ZrSi2O6 (C2/c) was studied in HSE06, with r²SCAN's spin-orbit correction, where its calculated photodiode Eg equals 6.79 eV.